Q: What does hybrid DFT (HSE06) give for the Al-Hf pair (Al$_\text{La}$–Hf$_\text{La}$) in hexagonal lanthanum oxide (space group #164) (in its lowest form at each charge) (remark: not checked against measurements)?
A: The (+1/-1) charge transition level above the VBM at -1.5% hydrostatic volume change is 4.812 eV, the (+1/-1) charge transition level above the VBM at +1.5% hydrostatic volume change is 4.778 eV, the (+1/-1) charge transition level above the VBM at -2% biaxial strain in the (001) plane is 4.941 eV, the (+1/-1) charge transition level above the VBM at +2% biaxial strain in the (001) plane is 4.590 eV, the ε(+1/-1) − E$_{VBM}$ for the lowest-energy orientation under [100] uniaxial stress at -1% strain is 4.764 eV and the ε(+1/-1) − E$_{VBM}$ for the lowest-energy orientation under [100] uniaxial stress at +1% strain is 4.740 eV.

Q: What does hybrid DFT (HSE06) give for the As-Cu pair (As$_\text{Ga}$–Cu$_\text{Ga}$) in gallium arsenide (in its lowest form at each charge)?
A: The (0/-1) charge transition level above the VBM at -1.5% hydrostatic volume change is 1.035 eV, the (0/-1) charge transition level above the VBM at +1.5% hydrostatic volume change is 0.983 eV, the charge transition level ε(0/-1) relative to the VBM at -2% biaxial strain in the (001) plane, most favorable defect orientation is 0.958 eV, the charge transition level ε(0/-1) relative to the VBM at +2% biaxial strain in the (001) plane, most favorable defect orientation is 0.825 eV, the ε(0/-1) − E$_{VBM}$ for the lowest-energy orientation under [110] uniaxial stress at -1% strain is 0.949 eV and the ε(0/-1) − E$_{VBM}$ for the lowest-energy orientation under [110] uniaxial stress at +1% strain is 0.952 eV.